DFT results

TiB2 on AlSb(001) by r2SCAN → specific interfacial energy 2.06 J/m2
amorphous HfO2/crystalline Nb3MoN4 interface by r²SCAN with HSE06 band edges (remark: a learned potential made the glass; doubtful) → EF − Ev at the interface 4.175 eV
P63/mmc Hf2S(10-10)/P3121 BiPO4(0001) junction by r²SCAN+rVV10 (remark: this method failed a lab check: work of separation) → work of separation 2.14 J/m2
Fm-3m Pd(100)/Fm-3m MgO(100) junction by r²SCAN+rVV10 (remark: this method failed a lab check: work of separation) → work of separation 1.09 J/m2
I-42d ZnSnP2(101)/I-42d ZnSiAs2(101) heterointerface, coincidence cell 2 by HSE06 (remark: not checked against measurements) → valence band step from the substrate to the film -0.20 eV, conduction band step from the substrate to the film -0.17 eV
Rh2Si/Si(100) Schottky contact, with segregated Sc by r²SCAN with HSE06 band edges (remark: this method failed its lab check) → Ec − EF at the interface 0.61 eV, EF − Ev at the interface 0.51 eV
P4/mmm TiAl(110)/P-4m2 Ga2AsP(100) [zincblende (110)] junction by r²SCAN+rVV10 → closest atomic contact across the interface 2.43 Å, interfacial dipole shift -0.46 eV
P-3m1 Ta2C(01-11)/Fm-3m CaF2(110) junction by r²SCAN+rVV10 → closest atomic contact across the interface 2.07 Å, interfacial dipole shift 2.39 eV
TiSi/GaN(0001) Schottky contact by r2SCAN → specific interfacial energy 0.48 J/m2
Pnma CaTiO3(001)/P-4m2 InGaP2(100) [zincblende (110)] heterointerface by r²SCAN+rVV10 with HSE06 band edges → valence band step from the substrate to the film -3.13 eV, conduction band step from the substrate to the film -0.98 eV
HgxMg1−xTe (x = 0.625)/CdTe heterostructure, strained to CdTe (110) by HSE06 with spin–orbit coupling → conduction band step from the first layer to the second layer 0.416 eV, valence band step from the second layer to the first layer 0.089 eV, calculated Eg(first layer) 0.762 eV, calculated Eg(second layer) 1.266 eV
P63/mmc RhTe(10-10) on Pm-3m Ni3Ge(110) by r²SCAN+rVV10 → work of separation 2.27 J/m2, closest atomic contact across the interface 2.37 Å, work function difference (film minus the substrate) 0.41 eV
Fm-3m TiC(100)/R3m InSe(0001) stack by r²SCAN+rVV10 with HSE06 band edges (remark: this method failed a lab check: a barrier's change between two metals on one substrate) → Ec − EF at the interface 0.02 eV, EF − Ev at the interface 1.11 eV
Pmmn Ag3Sn(100)/R-3m Ba3Nb2O8(0001) junction by r²SCAN+rVV10 (remark: this method failed a lab check: work of separation) → work of separation 0.49 J/m2
Pm-3m HfIr3(100)/I-42m Cu2CdSnS4(001) junction by r²SCAN+rVV10 → closest atomic contact across the interface 2.38 Å, interfacial dipole shift -0.03 eV
Re/Ga2AsP(110) Schottky contact by r2SCAN → specific interfacial energy 1.38 J/m2